{"formula": "monoclinic IGZO (InGaZnO4)", "sg": "P2/m", "case": "H–O complex (H_i–O_i), Ga and Zn ordered in rows, charge 0, spin 1/2, about C1 symmetry, nucleus: O with 1 Ga at 1.82 Å and 2 Zn at 2.05 to 2.20 Å, with the most spin", "xc": "HSE06", "remark": "this charge is never the stable one", "isotropic ¹⁷O hyperfine coupling a [MHz]": -40.6, "axial ¹⁷O hyperfine coupling b (A∥ = a + 2b) [MHz]": -108, "quadrupole coupling eQVzz/h of ¹⁷O [MHz]": -10.4, "field-gradient asymmetry η": 0.56, "net spin on the atom (in its Voronoi cell) [electrons]": 0.668, "net s spin on the atom (in its PAW sphere) [electrons]": 0.010}
{"formula": "the reaction SiOH* → OH* + Si* on Si-terminated Mo3Si(110)", "xc": "optB88-vdW//rev-vdW-DF2", "remark": "the same calculation in rev-vdW-DF2 missed its lab check", "activation barrier from the adsorbed reactant [eV]": 0.48}
{"formula": "gaseous IrO2I", "case": "name: iododioxoiridium", "xc": "r²SCAN-D4//ωB97X-D3(BJ)", "remark": "not checked against measurements", "vertical ionization energy [eV]": 9.46, "adiabatic ionization energy [eV]": 9.42, "adiabatic electron affinity [eV]": 2.47}
{"formula": "one arsenic atom substituting for silicon in the uppermost plane of the silicon-terminated (112) face of tetragonal MoSi2", "xc": "RPBE on rescaled rev-vdW-DF2 geometries", "remark": "the same calculation in rev-vdW-DF2 missed its lab check on pure metals", "substitution energy (As taken from gaseous AsH3 minus 3/2 H2, Si returned to solid Si) [eV]": -0.91, "segregation energy (from the like site 4.4 Å deep, negative if this site is favored) [eV]": -1.24}
{"formula": "amorphous In-Zn oxide (In:Zn = 1:5)", "case": "Zn atom (bonded to 5 O at 1.98 to 2.21 Å), defect-free, quenched sample 1", "xc": "r2SCAN", "remark": "such values missed their lab check; a learned potential made the glass; the sign means little, as η is near 1", "quadrupole coupling C_Q of ⁶⁷Zn [MHz]": -20.4, "field-gradient asymmetry η": 0.94}
{"formula": "Ir–CH2CHCH bond cleavage in adsorbed Ir(CH2CHCH), giving Ir* + CH2CHCH*, on Ir(211)", "xc": "harmonic transition-state theory on RPBE//rev-vdW-DF2", "log10 of the forward rate constant in s⁻¹ (200 °C)": 4.7, "log10 of the forward rate constant in s⁻¹ (300 °C)": 6.1, "log10 of the forward rate constant in s⁻¹ (400 °C)": 7.2, "log10 of the backward rate constant in s⁻¹ (300 °C, per site at unit coverages)": 7.5}
{"formula": "Ti vacancy on Si-terminated C49 TiSi2(021)", "case": "ideal cut", "xc": "r²SCAN + transition-state theory with r²SCAN vibrations", "remark": "this method missed its lab check on pure metals' adatoms; its lowest form is Si vacancy plus Ti vacancy plus Si adatom; a lower path may exist; another, rearranged cut of this plane is lower; this ideal face wouldn't be stable in equilibrium; an unusually large prefactor, for which the harmonic approximation is untested", "log10 of the defect's own diffusion coefficient in cm²/s at 300 °C (along [100])": -22.5, "log10 of the surface mass-transport diffusivity δD in cm³/s at 100 °C (along [100], stoichiometric crystal)": -51.1, "log10 of the surface mass-transport diffusivity δD in cm³/s at 300 °C (along [100], stoichiometric crystal)": -35.9, "log10 of the surface mass-transport diffusivity δD in cm³/s at 400 °C (along [100], stoichiometric crystal)": -31.7}
{"formula": "monoclinic HfO2(001) film with Ti3AlC(001) top and bottom electrodes", "case": "O atom (bonded to 3 Hf at 1.99 to 2.12 Å; 3.0 Å from the defect's centre; 4.3 Å into the monoclinic HfO2(001) from the electrode's outer plane) at Al on Hf's site (2.8 Å into the monoclinic HfO2(001) from the electrode's outer plane) in a stack", "xc": "r²SCAN ΔSCF", "remark": "atoms' shifts narrowly missed their lab check; one small model of the interface; the stack's own moments are left out; the shift's zero is unsure by a few tenths of an eV", "core-level O 1s binding-energy shift (relative to the mean line 3 to 5.5 Å from the metal in the monoclinic HfO2(001) without the defect) [eV]": -0.46}
{"formula": "clean (110) surface of tungsten", "case": "reaction Hf(NMe2)4 → C8H23HfN4* + H* (by C-H scission; Hf(NMe2)4 = tetrakis(dimethylamido)hafnium) at a full inhibitor layer of hexafluoroacetylacetone (enol) (bound by Hhfac → C5HO2F6* + ½ H2; 2.0 per nm²), less one molecule per cell,, 1.48 nm² cell, gas at 10 Pa", "xc": "transition-state theory on rev-vdW-DF2//r²SCAN+rVV10", "remark": "not checked against measurements; with estimated vibrations", "Arrhenius activation energy of the reaction from the adsorbed state (250 °C) [eV]": 0.54, "log10 of the rate constant of the reaction from the adsorbed state in s⁻¹ (250 °C)": 7.9, "log10 of the reverse rate constant in s⁻¹ (250 °C)": -3.2, "log10 of the reaction probability per collision (250 °C)": -3.7}
{"formula": "amorphous gallium-zinc oxide (2:1 Ga:Zn)", "case": "O atom (of those within 4 Å) whose 1s level changes most at an O vacancy holding one H (charge +1)", "xc": "r²SCAN ΔSCF", "remark": "not checked against measurements; a learned potential made the glass; without the cell's charged background, about 0.2 eV higher per unit of positive charge; some sites include a lasting rearrangement of the glass", "core-level O 1s binding-energy shift (relative to its element's mean in the defect-free film, mean over 6 sites) [eV]": 0.38, "core-level O 1s binding-energy shift (relative to its element's mean in the defect-free film, lowest of 6 sites) [eV]": -0.65, "core-level O 1s binding-energy shift (relative to its element's mean in the defect-free film, highest of 6 sites) [eV]": 1.15}
{"formula": "zinc blende Ga0.75Sc0.25N with Al on 16.7% of the cation sites", "case": "stress-free, one quasi-random Ga28Sc12Al8N48 cell", "xc": "r²SCAN+rVV10", "effective coordination number of Ga": 4.0, "mean bond length of Ga [Å]": 1.959, "effective coordination number of Sc": 4.0, "mean bond length of Sc [Å]": 2.069, "effective coordination number of Al": 4.0, "mean bond length of Al [Å]": 1.903}
{"formula": "m-zirconium dioxide", "case": "As incorporated on the Zr sublattice (As_Zr), charge -2, spin 1/2, about C1 symmetry, nucleus: Zr with 7 O at 2.06 to 2.28 Å, 3.16 Å from the atom with the most spin", "xc": "PBEsol on HSE06 geometries", "remark": "this charge is never the stable one", "quadrupole coupling eQVzz/h of ⁹¹Zr [MHz]": -22.1, "net spin on the atom (in its Voronoi cell) [electrons]": 0.024}
{"formula": "polar orthorhombic (Pca21) HfO2 with La on 6.25% of the cation sites, Al on 6.25% of the cation sites and compensating vacancies on 3.12% of the O sites", "case": "stress-free, one quasi-random Hf28La2Al2O62 cell", "xc": "HSE06", "remark": "not checked against measurements; the polar phase is strongly distorted", "lattice constant a [Å]": 5.271, "lattice constant b [Å]": 5.055, "lattice constant c [Å]": 5.100}
{"formula": "α-Al2O3 (0001) (hydroxylated, bridging OH: 15.3 nm⁻²)", "case": "intact adsorbed InEt3, coverage 0.73 per nm²", "xc": "r²SCAN on r²SCAN+rVV10 geometries", "shift of the vacuum level by the adsorbate (relative to the adsorbate-free surface) [eV]": 0.50}
{"formula": "amorphous gallium-zinc oxide (1:5 Ga:Zn)", "case": "O atom (bonded to 4 Zn at 1.91 to 2.00 Å), defect-free, quenched sample 1", "xc": "r2SCAN", "remark": "such values missed their lab check; a learned potential made the glass", "quadrupole coupling C_Q of ¹⁷O [MHz]": 1.40, "field-gradient asymmetry η": 0.21}
{"formula": "hexagonal hafnium diboride (HfB2)", "sg": "P6/mmm", "case": "solute Ru atoms, rich limits set by the pure elements or spontaneous vacancies, ignoring other compounds", "xc": "PBEsol on r²SCAN geometries", "remark": "the same calculation in r2SCAN missed its lab check; may not be converged with the cell's size; this route is in doubt", "equilibrium activation energy of diffusion by Hf vacancies, from its most stable site (Hf-rich) [eV]": 10.13, "equilibrium activation energy of diffusion by Hf vacancies, from its most stable site (B-rich) [eV]": 6.90}
{"formula": "reaction AlH2(EtCp)* → AlH2* + (EtCp)* on Al/Ir-terminated IrAl(110)", "xc": "harmonic transition-state theory on r²SCAN+rVV10//rev-vdW-DF2", "remark": "the same calculation in rev-vdW-DF2 missed its lab check on barriers; a bond is so stretched that an adsorbate may be little more than its pieces; a pose with a barely broken bond is lower; the path may rise further; only an estimate, as no saddle converged", "log10 of the forward rate constant in s⁻¹ (200 °C)": 11.8, "log10 of the forward rate constant in s⁻¹ (300 °C)": 11.8, "log10 of the forward rate constant in s⁻¹ (400 °C)": 11.9}
{"formula": "densified a-SiO2", "case": "one NO molecule, at one cell's lowest site, centred 2.96 Å from the nearest atom of the undisturbed glass, closest contact N to O 2.88 Å", "xc": "r²SCAN+rVV10", "remark": "not checked against measurements; the glass is a bond-switching model; the search can miss sites where the gas takes an electron or reacts", "solution energy (from the free gas, negative if bound) [eV]": -0.37, "zero-point correction to the solution energy [eV]": 0.03}
{"formula": "freestanding HfO2 membrane with (-111) faces and 6 cation layers, derived from the monoclinic P21/c polymorph", "case": "2×1 cell, bare", "xc": "r²SCAN+rVV10", "remark": "not checked against measurements", "effective coordination number in cation layer 1 (counted from the surface, mean of both faces)": 5.8, "effective coordination number in cation layer 2 (counted from the surface, mean of both faces)": 6.8, "effective coordination number in cation layer 3 (counted from the surface, mean of both faces)": 6.8}
{"formula": "sinoite (disilicon dinitride oxide)", "case": "vacancy–H complex (v_N–H_i), charge -2, atom: O with 2 Si at 1.59 to 1.78 Å, 2.4 Å from the defect", "xc": "r2SCAN", "Bader charge of O (ground state) [e]": -1.62, "change in the Bader charge of O (from the perfect crystal) [e]": 0.02}
{"formula": "polar orthorhombic (Pca21) HfO2 with Ti on 6.25% of the cation sites", "case": "(001) film at -1% biaxial strain, one quasi-random Hf30Ti2O64 cell, uniform polarization reversal with the polar and spacer layers swapping roles", "xc": "HSE06 on r²SCAN+rVV10 geometries", "theoretical band gap (at the transition state) [eV]": 4.87}
{"formula": "gaseous FeCp(CO)", "case": "name: carbonyl(cyclopentadienyl)iron", "xc": "PBE0-D3(BJ)//ωB97X-D3(BJ)", "remark": "not checked against measurements", "vertical ionization energy [eV]": 7.35, "vertical electron affinity [eV]": 0.28, "adiabatic electron affinity [eV]": 0.57, "anion vertical detachment energy [eV]": 0.73}
{"formula": "clean (111) surface of copper", "case": "H2O adsorbed on a full inhibitor layer of HCOOH (bound by HCOOH → CHO2* + ½ H2; 6.7 per nm²), 1.48 nm² cell", "xc": "r²SCAN+rVV10", "remark": "includes a rearrangement of the surface", "change in the cell's dipole moment on adsorption (positive if its positive end points outward) [e Å]": 0.01, "change in work function on adsorption [eV]": 0.00, "zero-point correction to the adsorption energy [eV]": 0.15, "harmonic entropy of adsorption (250 °C, 1 bar) [J/(mol K)]": -164}
{"formula": "one cobalt atom on an unsupported 1H-WSe2 monolayer with a pair of selenium vacancies stacked directly above one another in the two faces", "case": "where it lands", "xc": "r²SCAN+rVV10", "Bader charge of Co [e]": 0.12, "Hirshfeld moment of Co [μB]": 1.57, "net spin moment [μB]": 1, "shortest Co-W distance [Å]": 2.45}